Calculated properties

According to r2SCAN, ScGaCO (space group R-3m) has a directional harmonic mean hole mass ⟨1/m<sub>h</sub>*⟩⁻¹ of 0.300 mₑ.
At the optPBE-vdW level, Mg<sub>2</sub>Zn<sub>2</sub>Se<sub>3</sub>Te (space group Cm) (remark: doubtful) shows a directional harmonic mean hole mass ⟨1/m<sub>h</sub>*⟩⁻¹ of 0.289 mₑ.
According to r2SCAN, Lu<sub>3</sub>GaC<sub>2</sub>F<sub>4</sub> (space group Cm) (remark: doubtful) has a directional harmonic mean hole mass ⟨1/m<sub>h</sub>*⟩⁻¹ of 0.857 mₑ.
According to r2SCAN, Zn2SnSiP4 (space group I-4) has a directional harmonic mean hole mass ⟨1/m<sub>h</sub>*⟩⁻¹ of 0.256 mₑ.
According to r2SCAN+D3(BJ)-ATM, MgZnSe2 (space group Pmc21) has a directional harmonic mean hole mass ⟨1/m<sub>h</sub>*⟩⁻¹ of 0.458 mₑ.
At the LDA level, In<sub>3</sub>NbO<sub>4</sub> (space group Imm2) (remark: doubtful) shows a directional harmonic mean hole mass ⟨1/m<sub>h</sub>*⟩⁻¹ of 0.744 mₑ.
At the PBEsol+SOC level, ScSeCl (space group F-43m) (remark: doubtful) shows a directional harmonic mean hole mass ⟨1/m<sub>h</sub>*⟩⁻¹ of 0.499 mₑ.
According to PBEsol+D3(BJ)+SOC, Ba<sub>3</sub>PCl<sub>3</sub> (space group Pm-3m) has a directional harmonic mean hole mass ⟨1/m<sub>h</sub>*⟩⁻¹ of 0.334 mₑ.
At the HLE17 level, Ba<sub>2</sub>ZrTiS<sub>6</sub> (space group Fm-3m) shows a directional harmonic mean hole mass ⟨1/m<sub>h</sub>*⟩⁻¹ of 0.731 mₑ.
According to MS1, CsZnP (space group P-6m2) has a directional harmonic mean hole mass ⟨1/m<sub>h</sub>*⟩⁻¹ of 0.249 mₑ.
At the r2SCAN+rVV10 level, Sn₃Zn₂SeSTe₃ (space group Cm, monoclinic) shows a directional harmonic mean hole mass ⟨1/m<sub>h</sub>*⟩⁻¹ of 0.345 mₑ.
According to mTASK, LiTiRhSn (space group F-43m) has a directional harmonic mean hole mass ⟨1/m<sub>h</sub>*⟩⁻¹ of 0.777 mₑ.
According to SCAN, Cs<sub>2</sub>SnHgBr<sub>6</sub> (space group R-3) has a directional harmonic mean hole mass ⟨1/m<sub>h</sub>*⟩⁻¹ of 0.449 mₑ.
According to r2SCAN+D4, Ag<sub>3</sub>Tl<sub>2</sub>BiO<sub>6</sub> (space group C2/m) has a directional harmonic mean hole mass ⟨1/m<sub>h</sub>*⟩⁻¹ of 2.372 mₑ.
According to PBEsol, Sr<sub>2</sub>ScSbO<sub>6</sub> (space group Fm-3m) (remark: doubtful) has a directional harmonic mean hole mass ⟨1/m<sub>h</sub>*⟩⁻¹ of 1.124 mₑ.
According to r2SCAN, CaAg<sub>2</sub>SnSe<sub>4</sub> (space group I-4) (remark: doubtful) has a directional harmonic mean hole mass ⟨1/m<sub>h</sub>*⟩⁻¹ of 0.800 mₑ.
At the AM05 level, Pb<sub>2</sub>Cd<sub>2</sub>S<sub>3</sub>Te (space group R3m) shows a directional harmonic mean hole mass ⟨1/m<sub>h</sub>*⟩⁻¹ of 0.902 mₑ.
At the PBEsol level, Cs<sub>5</sub>AuSOSe (space group P4mm) (remark: doubtful) shows a directional harmonic mean hole mass ⟨1/m<sub>h</sub>*⟩⁻¹ of 1.897 mₑ.
At the rVV10 level, VPb<sub>2</sub>Br<sub>6</sub> (space group C2/m) shows a directional harmonic mean hole mass ⟨1/m<sub>h</sub>*⟩⁻¹ of 1.686 mₑ, a Hill shear modulus of 11.73 GPa, a modulus of elasticity (Hill average) of 30.65 GPa, a largest on-site spin moment of 2.628 μ_B and a polycrystalline Poisson's ratio ν (Hill average) of 0.307.
According to r2SCAN, RbBeCl<sub>3</sub> (space group Cmc2<sub>1</sub>) has a directional harmonic mean hole mass ⟨1/m<sub>h</sub>*⟩⁻¹ of 2.004 mₑ.
According to optB86b-vdW, Ca<sub>2</sub>SnS<sub>3</sub> (space group Immm) (remark: doubtful: the cell's symmetry or starting geometry may have kept it from a lower structure) has a directional harmonic mean hole mass ⟨1/m<sub>h</sub>*⟩⁻¹ of 0.309 mₑ.
According to LDA, BaSrBi<sub>2</sub>O<sub>2</sub>S<sub>3</sub> (space group Cm) has a directional harmonic mean hole mass ⟨1/m<sub>h</sub>*⟩⁻¹ of 0.536 mₑ.
At the PBEsol level, Zn<sub>2</sub>CdTeO<sub>6</sub> (space group R3) (remark: doubtful) shows a directional harmonic mean hole mass ⟨1/m<sub>h</sub>*⟩⁻¹ of 1.865 mₑ.
At the BEEF-vdW level, LiBeAs (space group P6<sub>3</sub>mc) shows a directional harmonic mean hole mass ⟨1/m<sub>h</sub>*⟩⁻¹ of 0.234 mₑ, a stiffness matrix element C13 of 23.56 GPa, a stiffness matrix element C33 of 136.5 GPa and a stiffness matrix element C44 of 59.31 GPa.